{"compound": "(CH3)3CNH2* dissociation to (CH3)3CNH* + H* on O/Mo(110) with 10.7 O atoms/nm²", "system": "1.12 nm² of surface per periodic cell", "method": "rev-vdW-DF2", "remark": "the layer has a lower arrangement that the search missed; the barrier may be too high, as the path starts above the reactants' lowest state; the layer rearranges into a higher form than its reference, and a lower one may exist", "transition-state N–H bond length for the bond being broken [Å]": 1.51, "ν_imag of the transition state (magnitude, slab frozen) [cm-1]": 1189, "net Bader charge on the adsorbate in the activated complex [e]": -0.19, "E_ZPE(TS) − E_ZPE(IS) [eV]": -0.20}
{"compound": "the reaction CHNH2* → CHNH* + H* on Al/Ru-terminated RuAl(110)", "method": "rev-vdW-DF2", "transition-state N–H bond length for the bond being broken [Å]": 1.39, "ν_imag of the transition state (magnitude, slab frozen) [cm-1]": 1437, "net Bader charge on the adsorbate in the activated complex [e]": -0.66, "E_ZPE(TS) − E_ZPE(IS) [eV]": -0.20}
{"compound": "N2H4* → NH2NH* + H* on Ru(0001) precovered with 1.3 hfac nm⁻²", "system": "1.59 nm² cell, hfac: hexafluoroacetylacetonate", "method": "rev-vdW-DF2", "transition-state N–H bond length for the bond being broken [Å]": 1.53, "ν_imag of the transition state (magnitude, slab frozen) [cm-1]": 1224, "net Bader charge on the adsorbate in the activated complex [e]": -0.06, "E_ZPE(TS) − E_ZPE(IS) [eV]": -0.26}
{"compound": "H loss from Ta(CH3O)4(NH3)* to give Ta(CH3O)4(NH2)* and H* on the N-terminated (10-11) facet of epsilon-TaN", "method": "rev-vdW-DF2", "transition-state N–H bond length for the bond being broken [Å]": 1.69, "ν_imag of the transition state (magnitude, slab frozen) [cm-1]": 142, "net Bader charge on the adsorbate in the activated complex [e]": -0.25, "E_ZPE(TS) − E_ZPE(IS) [eV]": -0.16}
{"compound": "the reaction Mo(NH2)I2* → Mo(HI)(NH)I* on Mo/N-terminated β-Mo2N(001)", "method": "rev-vdW-DF2", "transition-state N–H bond length for the bond being broken [Å]": 2.12, "iodine-hydrogen distance in the activated complex (bond being formed) [Å]": 1.67, "ν_imag of the transition state (magnitude, slab frozen) [cm-1]": 399, "net Bader charge on the adsorbate in the activated complex [e]": -0.51, "E_ZPE(TS) − E_ZPE(IS) [eV]": -0.21}
{"compound": "NH3* → NH2* + H* on acac-precovered Rh(211) (1.7 acac/nm²)", "system": "1.78 nm² cell, acac: acetylacetonate", "method": "rev-vdW-DF2", "transition-state N–H bond length for the bond being broken [Å]": 1.43, "ν_imag of the transition state (magnitude, slab frozen) [cm-1]": 1101, "net Bader charge on the adsorbate in the activated complex [e]": -0.04, "E_ZPE(TS) − E_ZPE(IS) [eV]": -0.18}
{"compound": "the reaction NH3* + O* → NH2* + OH* on Si/Ti-terminated C54-TiSi2(131) (axes a < b < c)", "method": "rev-vdW-DF2", "transition-state N–H bond length for the bond being broken [Å]": 1.76, "hydrogen-oxygen distance in the activated complex (bond being formed) [Å]": 1.04, "ν_imag of the transition state (magnitude, slab frozen) [cm-1]": 70, "net Bader charge on the adsorbate in the activated complex [e]": -1.37, "E_ZPE(TS) − E_ZPE(IS) [eV]": -0.09}